Calculated properties

* ordered W<sub>0.75</sub>Mo<sub>0.25</sub>O<sub>3</sub> (Amm2), +2.4% [010] uniaxial strain, lateral dimensions fixed: DFT (PBE) (remark: doubtful) directionally averaged hole effective mass (harmonic mean) 1.714 m0
* HgC<sub>2</sub>Se<sub>2</sub> (Pc): RPBE directionally averaged hole effective mass (harmonic mean) 1.057 m0
* ordered In<sub>0.5</sub>Ga<sub>0.5</sub>P<sub>0.5</sub>As<sub>0.5</sub> (P-4m2), biaxial ε<sub>∥</sub> = +1.5%, (001) plane: PBE+SOC directionally averaged hole effective mass (harmonic mean) 0.077 m0
* SiGe (P3m1), -1% biaxial strain in the (10-10) plane: DFT (r2SCAN) directionally averaged hole effective mass (harmonic mean) 0.143 m0, strain energy 2.643 meV atom⁻¹, average of the two in-plane principal stresses (tension taken as positive) -2.006 GPa
* Ca<sub>4</sub>ZnO<sub>5</sub> (I4/mmm): DFT (PBE) (remark: doubtful) directionally averaged hole effective mass (harmonic mean) 1.100 m0
* In<sub>2</sub>GeSnO<sub>7</sub> (Cm): DFT (PBE) (remark: doubtful) directionally averaged hole effective mass (harmonic mean) 2.200 m0
* ordered Sn<sub>1.5</sub>Ge<sub>0.5</sub>SiN<sub>4</sub> (Pm), biaxial ε<sub>∥</sub> = +0.75%, (100) plane: DFT (PBEsol) (remark: doubtful) directionally averaged hole effective mass (harmonic mean) 1.635 m0
* TiO2 (P6222): DFT-LDA (remark: doubtful) directionally averaged hole effective mass (harmonic mean) 1.596 m0 [measured: TiO2 (anatase, I41/amd): hole mass 0.8 m_e (298 K)]
* HfTi3O8 (P2/m), -0.5% biaxial strain in the (001) plane: GFN1-xTB (tight binding) directionally averaged hole effective mass (harmonic mean) 0.814 m0, strain energy 0.360 meV atom⁻¹, average of the two in-plane principal stresses (tension taken as positive) -1.162 GPa
* PZO (Amm2), biaxial ε<sub>∥</sub> = +2%, (001) plane: RPBE (remark: doubtful) directionally averaged hole effective mass (harmonic mean) 0.660 m0
* Li<sub>2</sub>CoCl<sub>4</sub> (Cmmm), biaxial ε<sub>∥</sub> = -4.5%, (001) plane: DFT (PBE) (remark: doubtful) directionally averaged hole effective mass (harmonic mean) 6.322 m0
* CaPbHfTiO<sub>6</sub> (Pm): WC (remark: doubtful: the cell's symmetry or starting geometry may have kept it from a lower structure) directionally averaged hole effective mass (harmonic mean) 1.619 m0